{"compound": "slab of Pca2_1 Hf0.5Zr0.5O2(001) in contact on both sides with the (001) surface of short-circuited tungsten electrodes", "system": "8 cation planes thick, ordered alloy, bcc W strained to fit the film, abrupt single-domain model, polarization counted from cubic fluorite, planes counted from the interface that the polarization points away from", "method": "r²SCAN+rVV10", "remark": "not checked against measurements; the electrode is strained by up to 5.2%", "mean QTAIM charge of the cations in cation plane 7 [e]": 2.66, "mean QTAIM charge of the cations in cation plane 8 [e]": 2.25}
{"compound": "gas-phase DEA channel Ti(SiCl3)Cl3 + e⁻ → TiCl3 + SiCl3⁻", "method": "r²SCAN-D4//ωB97X-D3(BJ)", "remark": "not checked against measurements", "0 K thermochemical limit for the reaction [eV]": -0.90}
{"compound": "initially bare TiN(100), then modified (N replaced by O: 8.4 per nm²)", "system": "recoil ejection of O from the surface, kick along the outward normal to the O atom, which has 5 O-Ti bonds to the surface and lies 0.18 Å below the highest atom, 0.71 nm² cell at 0 K", "method": "r²SCAN molecular dynamics", "remark": "not checked against measurements; from the kinematics of one elastic head-on hit from behind, so not a sputtering threshold", "lowest helium ion kinetic energy that can impart the threshold recoil [eV]": 14.5, "lowest neon ion kinetic energy that can impart the threshold recoil [eV]": 9.42, "lowest argon ion kinetic energy that can impart the threshold recoil [eV]": 11.4, "lowest krypton ion kinetic energy that can impart the threshold recoil [eV]": 17.3, "lowest xenon ion kinetic energy that can impart the threshold recoil [eV]": 24.0, "knock-on threshold (incident electron energy) [keV]": 63.8}
{"compound": "amorphous Ta2O5 with 4.7 OH/nm²", "system": "reaction O-H* + MoO2Cl2 → O-MoOCl2(OH)*, at a gas pressure of 10 Pa, in a 1.27 nm² simulation cell", "method": "transition-state theory on r²SCAN+rVV10", "remark": "this method missed its lab check on sticking probabilities; a lower path may exist; a proton moves first, over the path's highest saddle; includes a surface proton's move; one patch of a glass that a learned potential made; other bonds change too; the product can fall back, so it assumes a further step that takes 1 s; the slab has a lower form", "common logarithm of the net per-site reaction rate in s⁻¹ at 150 °C, competition from other reactions ignored": 1.2, "common logarithm of the net per-site reaction rate in s⁻¹ at 250 °C, competition from other reactions ignored": 1.1, "common logarithm of the net per-site reaction rate in s⁻¹ at 350 °C, competition from other reactions ignored": 0.2, "common logarithm of the net per-site reaction rate in s⁻¹ at 450 °C, competition from other reactions ignored": -1.7}
{"compound": "ceria (CeO2)", "space_group": "Fm-3m", "system": "interstitial Mo", "method": "HSE06 hybrid DFT", "remark": "a lower state may be missing; less sure for a partly filled d or f shell; r2SCAN misplaces the host's 4f levels; an unsure finite-size correction; the host's gap may be too narrow; this method missed its lab check", "(4+/6+) thermodynamic transition level above the valence band edge [eV]": 1.41, "(4+/6+) thermodynamic transition level below the conduction band edge [eV]": 2.22}
{"compound": "gas-phase reaction Rh(EtCp)(CO)2 + NH3 → Rh(NH2)(CO)2 + EtCpH", "method": "CCSD(T)//PBE0-D3(BJ)", "remark": "not checked against measurements", "ΔH_298K for the reaction [kJ/mol]": 193.2}
{"compound": "a single Ag adatom on graphene", "method": "DFT (PBEsol)", "remark": "the same calculation in r2SCAN+rVV10 missed its lab check on metal adatoms", "energy of adsorption from the free atom (negative for stable adsorption) [eV]": -0.103}
{"compound": "amorphous Si3N4 with 4.3 NH2 and 4.3 NH per nm²", "system": "reaction Ru(PhEt)(Et-chd) → Ru(PhEt)* + Et-chd (Ru(PhEt)(Et-chd) = (1-ethyl-1,4-cyclohexadiene)(ethylbenzene)ruthenium) at a full inhibitor layer of acetic acid (bound by AcOH + NH2* → C2H3O2* + NH3; 4.3 per nm²), less one molecule per cell,, 1.16 nm² cell, gas at 10 Pa", "method": "transition-state theory on HSE06-D3(BJ)//r²SCAN+rVV10", "remark": "not checked against measurements; from a constrained structure, not a true saddle; its edge-sharing tetrahedra may be unusually reactive; one patch of a glass that a learned potential made; the slab has a lower form; with estimated vibrations", "base-10 logarithm of the reactive sticking coefficient, 250 °C": -16.4}
{"compound": "cubic gallium arsenide", "system": "substitutional boron on the arsenic site (B_As), charge -2, atom: As with 4 Ga at 2.45 to 2.53 Å, 3.9 Å from the defect", "method": "PBEsol ΔSCF on r²SCAN geometries", "remark": "such values missed their lab check; one k-point can split like atoms by about 0.3 eV", "As 3d core-level shift relative to the perfect crystal [eV]": -0.53}
{"compound": "polar Pca2₁ HfO2 with cation-site V and anion-site N fractions of 3.12% and 1.56% respectively", "system": "σ = 0, single SQS configuration, Hf31VO63N", "method": "DFT (PBEsol)", "remark": "not checked against measurements", "B_H [GPa]": 191, "G_H [GPa]": 105}
{"compound": "cobalt aluminide", "space_group": "Pm-3m, cubic", "system": "freestanding nanowire (growth direction [110], diameter 0.66 nm), 12-atom Al6Co6 repeat unit", "method": "r²SCAN on rescaled PBEsol geometries", "remark": "not checked against measurements", "E − E_bulk per atom at 0 K [eV atom⁻¹]": 1.221, "(E − E_bulk)/A at 0 K (A the nominal surface area) [J/m2]": 2.86}
{"compound": "β-gallium oxide", "space_group": "C2/m, monoclinic", "system": "defect pair of substitutional nitrogen on the oxygen site and substitutional nitrogen on the oxygen site (N_O–N_O), charge -1, spin 1/2, on the O site with 3 Ga at a mean 1.87 Å and the O site with 3 Ga at a mean 1.87 Å, about C2h symmetry, nucleus: O with 3 Ga at 1.83 to 1.97 Å, 2.95 Å from the atom with the most spin, mean of 4 alike", "method": "r²SCAN on HSE06 geometries", "remark": "this charge is never the stable one; in a test radical the isotropic part was over 25% off the all-electron value", "¹⁷O isotropic hyperfine coupling constant [MHz]": -1.25, "¹⁷O axial hyperfine parameter b with A∥ = a + 2b [MHz]": -1.13}